Computed values

Crystal, Symmetry, Method, ΔE_f [eV/atom]
BaPb₃Ti₄O₁₂, I4mm, hybrid DFT (HSE06), -2.59
LaAl2C2, P-3m1, DFT (r2SCAN), -0.35